DFT results

LaZnAl11O19 [No. 186] / r2SCAN (remark: signs depend on the cell's orientation) / piezoelectric strain coefficient (d15): 0.5 pC/N / piezoelectric strain coefficient (d31): 0.4 pC/N / piezoelectric strain coefficient (d33): -1.8 pC/N